Computed values

When an As–B defect pair (As_{N}–B_{Ga}) in wurtzite GaN [P63mc] (charge +1, spin 1/2, about Cs symmetry, nucleus: Ga with 3 N at 1.92 to 1.93 Å and 1 As at 2.31 Å, 2.31 Å from the atom with the most spin, mean of 2 alike) is calculated with DD-PBE0 on HSE06 geometries (remark: the isotropic part lacks core polarization), the gallium-69 contact hyperfine constant is -33.1 MHz and the axial hyperfine coupling constant b of ⁶⁹Ga (with A∥ = a + 2b) is 4.60 MHz.
When a Li–S defect pair (Li_{Ga}–S_{O}) in monoclinic Ga2O3 (charge -1, spin 1/2, on the Ga site with 4 O at a mean 1.84 Å and the O site with 3 Ga at a mean 1.91 Å, about Cs symmetry, nucleus: Ga with 5 O at 1.94 to 2.13 Å and 1 S at 2.30 Å, 2.3 Å from the atom with the most spin, mean of 2 alike) is calculated with r²SCAN on HSE06 geometries (remark: this charge is never the stable one; the isotropic part lacks core polarization; in a test radical the isotropic part was over 25% off the all-electron value), the gallium-69 contact hyperfine constant is -74.8 MHz and the axial hyperfine coupling constant b of ⁶⁹Ga (with A∥ = a + 2b) is -1.62 MHz.